First-principles data

| Crystal | Symmetry | System | Theory | Result | experimental value |
|---|---|---|---|---|---|
| SrSnO3 | #20 | - | DD-PBE0 | calculated largest energy gap near the Fermi level 4.700 eV; calculated highest occupied to lowest unoccupied eigenvalue gap 4.700 eV | SrSnO3 (perovskite, Pnma): optical gap 4.06 eV |
| Cs3Rb2CuSb2 (10-10) | #166 | film thickness 9.0 Å | DFT (PBEsol) | workfunction 1.7 eV | - |
| Mn4ZrTiSe8 | P-1 | - | r2SCAN meta-GGA | mean separation ⟨d⟩ between zirconium and its 6 closest neighbors 2.689 Å | - |
| Mg2Au3Ag3 (100) | #71 | film thickness 9.6 Å | mBEEF | calculated Eg 0.0 eV | - |